LAK run on thorium bismuth antimonide (Th3BiSb3) (space group #161) finished: calculated Eg (LAK) = 0.25 eV